First-principles data

compound & symmetry & case & theory & remark & result \\
\hline
Mg$_{4}$Te$_{3}$S & Cm, monoclinic & - & PET-OMAD-S (machine-learned potential) & - & volume per atom 30.2 A^3/atom \\
YScTe & P4/nmm & (100) surface, 12.6 Å film & HSE & - & WF 3.33 eV \\
Mg2Cd2S3Te & R3m & (11-20) surface, 4.2 Å film & r²SCAN+rVV10 & doubtful: it includes the strain energy of another functional's geometry & surface formation energy 0.45 J/m^2 \\
La$_{2}$ScIr$_{4}$Ga$_{3}$ & C222, orthorhombic & - & r²SCAN & - & lattice parameter along the a axis 6.007 Å; unit-cell parameter b 6.009 Å; lattice constant c 10.82 Å \\
Zr$_{3}$Pd$_{2}$Zn$_{7}$ & C2/m, monoclinic & neutral Pd-site vacancy, 36-atom supercell, elemental reference states & r²SCAN+rVV10+SOC & doubtful: it includes the strain energy of another functional's geometry & ΔE$_{f}$ 1.91 eV \\
PtNb2S4Se2 & C2/m & - & GGA-PBEsol & - & near-Fermi-level density of states (DOS, window half-width ≈ 0.2 eV) 0.186 states/eV per atom \\
Ga3Al2As4Sb & Cm & neutral Al vacancy (site 1 of 2), 30-atom cell & r²SCAN & - & average outward displacement of the defect's nearest neighbors -0.207 Å; maximum host-atom displacement 0.451 Å \\
TaRu$_{3}$ & - & thin film exposing the (0001) face, ≈9 Å thick, Ru → Co substitution at the outermost Ru sites & LDA & - & near-Fermi-level density of states (DOS, window half-width ≈ 0.2 eV) 1.348 states/eV per atom; spin polarisation of the electronic states near the Fermi level -5.23 %; largest local spin magnetic moment μ$_{spin}$ 0.587 μ_B \\
SrBi2O6 & P63/mcm & (10-11) surface, 6.6 Å film & GGA-PBEsol & - & electron affinity χ 5.77 eV \\
(100)-oriented Y$_{4}$InSe$_{3}$ surface & I4/mmm, tetragonal & 14.5 Å slab & r²SCAN+rVV10 & - & near-Fermi-level density of states (DOS, window half-width ≈ 0.2 eV) 0.289 states/eV per atom \\
(10-10)-oriented RbKNaSb surface & P-3m1, trigonal & 4.9 Å slab & HSE & - & computed direct band gap 0.683 eV \\
IrAg2Zn5 & C2/m & neutral Ag-on-Ir antisite, 32-atom cell, from the pure elements & GGA-PBEsol & - & ΔE$_{f}$ 0.78 eV \\